DFT results

Compound	Space group	Theory	Result
ScZr4Pt5Sn5	R3m	r2SCAN	mean Bader charge (Sc) 1.67 e; mean Bader charge (Zr) 1.76 e; mean Bader charge (Pt) -1.89 e; mean Bader charge (Sn) 0.15 e
La2Rh3Ir	R-3m	r2SCAN	mean Bader charge (La) 1.39 e; mean Bader charge (Rh) -0.62 e; mean Bader charge (Ir) -0.94 e
Na2Li3TlI6	C2/m	r²SCAN+rVV10	mean Bader charge (Na) 0.87 e; mean Bader charge (Li) 0.91 e; mean Bader charge (Tl) 0.55 e; mean Bader charge (I) -0.84 e
Cs2Ca2Si3O9	Pc	r2SCAN	mean Bader charge (Cs) 0.86 e; mean Bader charge (Ca) 1.62 e; mean Bader charge (Si) 3.32 e; mean Bader charge (O) -1.66 e
Sr3Pd2Sn2	Pbcm	r2SCAN	mean Bader charge (Sr) 1.33 e; mean Bader charge (Pd) -1.04 e; mean Bader charge (Sn) -0.95 e
LaAl	Pbcm	r2SCAN	mean Bader charge (La) 1.00 e; mean Bader charge (Al) -1.00 e
Y3Pd8Au	R3m	r2SCAN	mean Bader charge (Y) 1.77 e; mean Bader charge (Pd) -0.59 e; mean Bader charge (Au) -0.62 e
MnPd3Zn2	Cmmm	r2SCAN	mean Bader charge (Mn) 0.85 e; mean Bader charge (Pd) -0.57 e; mean Bader charge (Zn) 0.43 e
Cu3F8	P2_1/c	r2SCAN	mean Bader charge (Cu) 1.65 e; mean Bader charge (F) -0.62 e
V2Mn	Cmcm	r2SCAN	mean Bader charge (V) 0.41 e; mean Bader charge (Mn) -0.82 e
Sc(SeH)Se	Pmn2_1	r²SCAN+rVV10	mean Bader charge (Sc) 1.81 e; mean Bader charge (H) -0.04 e; mean Bader charge (Se) -0.88 e
YW2Si2C	P4/mmm	r2SCAN	mean Bader charge (Y) 1.78 e; mean Bader charge (W) 0.62 e; mean Bader charge (Si) -0.66 e; mean Bader charge (C) -1.68 e